Au4Pd2Ti in #12, (100) surface plane, 4.5 Å film by HSE → density of states within about 0.2 eV of the Fermi level 0.345 states/eV per atom
Nb5Pd4Au in P4/mmm, (110) surface, 3.9 Å film by r2SCAN+SOC → density of states within about 0.2 eV of the Fermi level 1.086 states/eV per atom
Co2NbSc in #123, (110) surface plane, 4.3 Å film by r²SCAN → density of states within about 0.2 eV of the Fermi level 0.788 states/eV per atom, spin polarisation near the Fermi level -4.55 %, largest spin moment on one atom 0.716 μB
Mg3NiIn3Ge2 in P-62m, (10-10) surface, 12.5 Å film by HSE → density of states within about 0.2 eV of the Fermi level 0.264 states/eV per atom
CHfSZr in #160 by HSE → density of states within about 0.2 eV of the Fermi level 0.076 states/eV per atom
Ga3Zn7 in #2 by OFR2 → density of states within about 0.2 eV of the Fermi level 0.276 states/eV per atom
PdPtGe in I-4m2, (100) surface, 4.0 Å film by r2SCAN+SOC (remark: doubtful) → density of states within about 0.2 eV of the Fermi level 0.472 states/eV per atom
Mg2Pd2Ga3, (001) film, about 12 Å thick (on the ordered crystal's own axes), with In for the outermost Ga by r²SCAN → density of states within about 0.2 eV of the Fermi level 0.451 states/eV per atom
CoRhSi2Sr in #119 by LDA (VWN) → density of states within about 0.2 eV of the Fermi level 0.387 states/eV per atom
InTi8 in #139, (100) surface plane, 13.3 Å film by r²SCAN → density of states within about 0.2 eV of the Fermi level 1.362 states/eV per atom
Mo4Nb3W4 in #12, (110) surface plane, 8.9 Å film by r2SCAN+D3(BJ) → density of states within about 0.2 eV of the Fermi level 0.703 states/eV per atom
Ge6MoV2 in #21 by GGA-PBEsol → density of states within about 0.2 eV of the Fermi level 0.529 states/eV per atom, shear modulus (Hill average) 117.5 GPa, Young's modulus (Hill average) 283.1 GPa, Poisson's ratio (Hill average) 0.205, longitudinal speed of sound in a polycrystal 6.254 km/s, transverse speed of sound in a polycrystal 3.810 km/s